r²SCAN+rVV10 predicts that the ligand transfer F* + B(CH3)3 → CH3* + BF(CH3)2, which hands CH3 to a top Al atom (originally bonded to 2 O and 2 F) on amorphous-phase Al$_{2}$O$_{3}$, θ(F) = 7.2 nm⁻² (surface area of 1.11 nm² per cell) (remark: not checked against measurements; one patch of a glass that a learned potential made; the surface is metastable, as it has a lower form) has a relative energy of the most stable bound configuration found, referenced to the separated reactants of -0.63 eV and a ΔE from the most strongly bound state found to the isolated products of 0.90 eV.

rev-vdW-DF2//r²SCAN+rVV10 predicts that the ligand transfer F* + TiCl4 → Cl* + TiFCl3, which hands Cl to a top Hf atom (originally bonded to 6 F) on HfF$_{4}$ in the amorphous phase (surface area of 1.39 nm² per cell) (remark: not checked against measurements; one site of one small amorphous model) has a relative energy of the most stable bound configuration found, referenced to the separated reactants of -0.65 eV and a ΔE from the most strongly bound state found to the isolated products of 0.65 eV.

HSE06-D3(BJ)//r²SCAN+rVV10 predicts that the ligand transfer F* + SiBr(CH3)3 → Br* + SiF(CH3)3, which hands Br to a top Zn atom (originally bonded to 4 F and 1 O) on fluorinated wurtzite ZnO(10$\bar{1}$0) with 11.9 F/nm² (surface area of 1.34 nm² per cell) (remark: not checked against measurements; the surface is metastable, as it has a lower form) has a relative energy of the most stable bound configuration found, referenced to the separated reactants of -1.99 eV and a ΔE from the most strongly bound state found to the isolated products of 0.76 eV.

ωB97M-V//r²SCAN+rVV10 predicts that the ligand transfer F* + NbCl5 → Cl* + NbFCl4, which hands Cl to a top Ga atom (originally bonded to 3 F and 2 O) on F-terminated β-Ga$_{2}$O$_{3}$(010) (11.6 F/nm²) (surface area of 1.37 nm² per cell) (remark: not checked against measurements; the surface is metastable, as it has a lower form) has a relative energy of the most stable bound configuration found, referenced to the separated reactants of -2.74 eV.

rev-vdW-DF2//r²SCAN+rVV10 gives the ligand transfer F* + Al(C2H5)3 → C2H5* + AlF(C2H5)2, which hands C2H5 to a top Hf atom (originally bonded to 5 F and 3 O) on m-HfO$_{2}$($\bar{1}$11) fluorinated to 18.3 F per nm² (surface area of 1.31 nm² per cell) (remark: not checked against measurements; the starting site has a lower form; the surface is metastable, as it has a lower form) a relative energy of the most stable bound configuration found, referenced to the separated reactants of -1.63 eV and a ΔE from the most strongly bound state found to the isolated products of 1.78 eV.

rev-vdW-DF2//r²SCAN+rVV10 gives the ligand transfer F* + Al(CH3)3 → CH3* + AlF(CH3)2, which hands CH3 to a top Al atom (originally bonded to 5 F) on α-AlF3(01-12) at its fivefold site (1.92 nm² cell) (remark: not checked against measurements) a relative energy of the most stable bound configuration found, referenced to the separated reactants of -2.11 eV and a ΔE from the most strongly bound state found to the isolated products of 2.73 eV.